Calculated properties

CaHfPd₂ (P4/mmm, No. 123) by r²SCAN -> bulk modulus 88 GPa
Ca₃Y₃ScS₈ (R-3m, No. 166) by r²SCAN -> bulk modulus 69 GPa
AgNiCo3O8 (C2/m) by r2SCAN+U -> bulk modulus 96 GPa
K₆MnTe₄ (P6₃mc, No. 186) by r2SCAN+rVV10 -> bulk modulus 17 GPa
BaSr₃Zn₄ (P4/mmm, No. 123) by r²SCAN -> bulk modulus 26 GPa
ScRh4Si2 (Pnma) by r²SCAN -> bulk modulus 217 GPa
HgCdSe₂ (I-42d, No. 122) by r2SCAN+rVV10 -> bulk modulus 54 GPa
C₈H₂₃AgN₂O₅ (P-1, No. 2) by r2SCAN+rVV10 -> bulk modulus 16 GPa
Sr₂Zn₆Sn₃ (P-62m, No. 189) by r²SCAN -> bulk modulus 51 GPa
V10Ge3Si3 (Fmm2) by r²SCAN -> bulk modulus 156 GPa
SrAl₂Sb₂ (R-3m, No. 166) by r2SCAN+rVV10 -> bulk modulus 49 GPa
NdRh3Si2 (Imma) by r²SCAN -> bulk modulus 183 GPa